With PET-OMAD-S (machine-learned potential), we obtain for Lu_{Sc} in ScZrSnC (No. 164) (on 1 of 8 sublattice sites) a substitution energy of 0.39 eV.

With DFT-HSE06, we obtain for Pd_{Rh} in SrRhAuGa₂ (No. 67) (on 1 of 6 sublattice sites) (remark: doubtful) a substitution energy of 0.02 eV.

Calculations on Pb_{In} (site 2 of 5) in In₅AlAs₄Sb₂ (No. 156) (on 1 of 15 sublattice sites) with DFT (LDA) (remark: doubtful: it includes the strain energy of another functional's geometry) yield a substitution energy of 1.02 eV.

Calculations on Pd substituting for Cu (site 2 of 5) in Ag4Cu5 (Cm) (1 in 20) with PET-OMat-S (machine-learned potential) yield a substitution energy of -0.45 eV.

Calculations on Ti_{Ta} in TaVAl₆ (No. 123) (on 1 of 4 sublattice sites) with DFT-PBEsol yield a substitution energy of -0.42 eV.

Calculations on Sb_{Se} in NbW₃S₆Se₂ (No. 44) (on 1 of 4 sublattice sites) with r2SCAN+D3(BJ) yield a substitution energy of 2.30 eV.

Calculations on Ge substituting for Bi (8-fold site) in RuBi2O6 (C2/m) (1 in 8) with DFT-HSE06 yield a substitution energy of -1.66 eV.

Calculations on I_{S} in ordered Mg₀.₅Hg₀.₅S (No. 166) (on 1 of 14 sublattice sites) with DFT-HSE06 (remark: doubtful: it includes the strain energy of another functional's geometry) yield a substitution energy of 1.61 eV.

With MACE-MPA-0 (machine-learned potential), we obtain for Cu_{Co} in Mn₂CoZn (No. 99) (on 1 of 8 sublattice sites) a substitution energy of 0.26 eV.

Calculations on In_{Ge} in KGeCl₃ (potassium germanium trichloride) (No. 11) (on 1 of 6 sublattice sites) with DFT-PBEsol yield a substitution energy of 0.30 eV.

With DFT-HSE06, we obtain for Zn_{Au} (site 1 of 3) in La₂Au₄Al₃Si (No. 115) (on 1 of 16 sublattice sites) a substitution energy of 0.57 eV.

Calculations on Te_{P} in LaPd₄P₂ (No. 136) (on 1 of 8 sublattice sites) with DFT-HSE06 yield a substitution energy of 0.50 eV.